{"formula": "NbPd", "sg": "C2/m", "xc": "MS1", "density of states within about 0.2 eV of the Fermi energy [states/eV per atom]": 0.725, "mean Fermi speed [10⁵ m/s]": 4.196}
{"formula": "FePt5Zn4", "sg": "P4/mmm", "case": "(101) surface, 11.1 Å film", "xc": "DFT (r2SCAN)", "density of states within about 0.2 eV of the Fermi energy [states/eV per atom]": 0.378, "spin polarisation near the Fermi level [%]": -25.15, "maximum local spin moment [μ_B]": 3.405}
{"formula": "(0 0 1)-oriented orthorhombic ScZnIn2 surface", "sg": "Cmcm", "case": "5.0-Å-thick slab", "xc": "r2SCAN+rVV10", "remark": "doubtful", "density of states within about 0.2 eV of the Fermi energy [states/eV per atom]": 0.666}
{"formula": "(1 1 0)-oriented tetragonal TaPd surface", "sg": "P4/nmm", "case": "4.6-Å-thick slab", "xc": "r2SCAN+SOC", "density of states within about 0.2 eV of the Fermi energy [states/eV per atom]": 1.086}
{"formula": "tetragonal TaMo3", "sg": "P4/nmm", "xc": "DFT (r2SCAN)", "density of states within about 0.2 eV of the Fermi energy [states/eV per atom]": 0.385}
{"formula": "Zr3Ti2Zn", "case": "slab cut parallel to the (110) plane, with a thickness of about 9 Å", "xc": "hybrid DFT (HSE06)", "density of states within about 0.2 eV of the Fermi energy [states/eV per atom]": 0.934}
{"formula": "(1 1 0)-oriented tetragonal RuIr2NiAl4 surface", "sg": "P4mm", "case": "10.5-Å-thick slab", "xc": "r2SCAN+rVV10", "density of states within about 0.2 eV of the Fermi energy [states/eV per atom]": 0.382}
{"formula": "GaGe2Bi", "case": "(110) film, about 8 Å thick, with Sb for the outermost Bi", "xc": "DFT (r2SCAN)", "density of states within about 0.2 eV of the Fermi energy [states/eV per atom]": 0.161}
{"formula": "(10-10)-oriented trigonal Pd7Cu4Ga surface", "sg": "P-3m1", "case": "11.0-Å-thick slab", "xc": "GAM", "density of states within about 0.2 eV of the Fermi energy [states/eV per atom]": 0.405}
{"formula": "orthorhombic ordered LaP0.2As0.8", "sg": "Immm", "xc": "hybrid DFT (HSE06)", "density of states within about 0.2 eV of the Fermi energy [states/eV per atom]": 0.036}
{"formula": "(1 0 0)-oriented tetragonal Ti5In2Sn surface", "sg": "I4/mmm", "case": "4.1-Å-thick slab", "xc": "DFT-PBEsol", "density of states within about 0.2 eV of the Fermi energy [states/eV per atom]": 1.535}
{"formula": "(0 0 1)-oriented tetragonal Hf2NbC3 surface", "sg": "I4/mmm", "case": "13.6-Å-thick slab", "xc": "DFT (LDA)", "density of states within about 0.2 eV of the Fermi energy [states/eV per atom]": 0.205}
{"formula": "hexagonal La6AlSb2", "sg": "P-62m", "xc": "DFT-PBEsol", "density of states within about 0.2 eV of the Fermi energy [states/eV per atom]": 1.219, "GH [GPa]": 17.65, "Hill Young's modulus EH [GPa]": 47.52, "elastic stiffness constant C11 [GPa]": 72.57, "elastic stiffness constant C12 [GPa]": 35.73, "elastic stiffness constant C13 [GPa]": 44.79}
{"formula": "PtNi2CuAl4", "sg": "P4mm", "case": "(110) surface, 6.2 Å film", "xc": "hybrid DFT (HSE06)", "remark": "doubtful", "density of states within about 0.2 eV of the Fermi energy [states/eV per atom]": 0.358}
{"formula": "(11-20)-oriented rhombohedral Mg4Pd3Au surface", "sg": "R-3m", "case": "6.7-Å-thick slab", "xc": "DFT-PBEsol", "density of states within about 0.2 eV of the Fermi energy [states/eV per atom]": 0.410}
{"formula": "(0 0 1)-oriented orthorhombic BaCuSn2 surface", "sg": "Cmcm", "case": "9.2-Å-thick slab", "xc": "vdW-DF-C09", "density of states within about 0.2 eV of the Fermi energy [states/eV per atom]": 0.556}